tetragonal Ba$_2$CaO$_2$I$_2$ (space group No. 139)
functional: r2SCAN meta-GGA
shear elastic modulus: 21 GPa
Young's modulus (Y): 49 GPa

tetragonal Li$_4$UO$_5$ (space group No. 87)
functional: r2SCAN meta-GGA
shear elastic modulus: 55 GPa
Young's modulus (Y): 137 GPa

tetragonal Na$_4$Li$_5$Mg$_6$GaSb$_8$O$_{32}$ (space group No. 82)
functional: r2SCAN meta-GGA
shear elastic modulus: 61 GPa
Young's modulus (Y): 154 GPa

orthorhombic Na$_2$Ni$_2$Mo$_3$O$_{12}$ (space group No. 33)
functional: r2SCAN+U
shear elastic modulus: 36 GPa
Young's modulus (Y): 89 GPa

LiCu5P2S8 (space group Pm)
functional: r2SCAN meta-GGA
shear elastic modulus: 33 GPa
Young's modulus (Y): 88 GPa

hexagonal Pd$_5$Te (space group No. 189)
functional: r2SCAN meta-GGA
shear elastic modulus: 31 GPa
Young's modulus (Y): 89 GPa

cubic ScPtAs (space group No. 216)
functional: r2SCAN meta-GGA
shear elastic modulus: 51 GPa
Young's modulus (Y): 134 GPa

rhombohedral Y$_6$ScMg$_{22}$ (space group No. 160)
functional: r2SCAN meta-GGA
shear elastic modulus: 21 GPa
Young's modulus (Y): 54 GPa

PtAu2Se4 (space group P2/m)
functional: r2SCAN+D4
shear elastic modulus: 19 GPa
Young's modulus (Y): 46 GPa

orthorhombic SrZn$_{12}$ (space group No. 46)
functional: r2SCAN meta-GGA
shear elastic modulus: 43 GPa
Young's modulus (Y): 107 GPa

rhombohedral CuHf$_3$N$_3$Se$_2$ (space group No. 166)
functional: r2SCAN meta-GGA
shear elastic modulus: 71 GPa
Young's modulus (Y): 185 GPa

triclinic CsSr$_3$Mg$_7$Al$_9$N$_{16}$ (space group No. 1)
functional: r2SCAN meta-GGA
shear elastic modulus: 87 GPa
Young's modulus (Y): 216 GPa

monoclinic GaAl$_4$As$_5$ (space group No. 4)
functional: r2SCAN+rVV10
shear elastic modulus: 44 GPa
Young's modulus (Y): 111 GPa

tetragonal Y$_8$Rh$_3$Pd$_{21}$ (space group No. 123)
functional: r2SCAN meta-GGA
shear elastic modulus: 58 GPa
Young's modulus (Y): 153 GPa

low-temperature phase manganese bismuthide
functional: r2SCAN meta-GGA
shear elastic modulus: 26 GPa
Young's modulus (Y): 66 GPa

Ti6InGa (space group Cmmm)
functional: r2SCAN meta-GGA
shear elastic modulus: 64 GPa
Young's modulus (Y): 161 GPa